DFT results

formula; space group; method; CIE L*; a* value; yellowness (b*); C*
Y4AsTe3; #139; r2SCAN+rVV10; 45; 4; -14; 15